- SrPd₂As₂ (#139), Sr-site Ba, site fraction 1/5: PBE substitution energy 0.09 eV
- TiMoS₂Se₂ (#156): r2SCAN+D3(BJ) density of electronic states g(E) within roughly 0.4 eV on either side of the Fermi level 0.263 states/eV per atom
- ordered AlP₀.₅As₀.₅ (#31), neutral antisite As on the P sublattice, simulation box of 32 atoms: HSE03 calculated max. energy gap near EF 1.824 eV, calculated energy gap between occupied and unoccupied states 1.824 eV
- ordered Hf₀.₇₅Zr₀.₂₅N (#166), (112̄0) slab, 4.8 Å thick: PBEsol work function 3.62 eV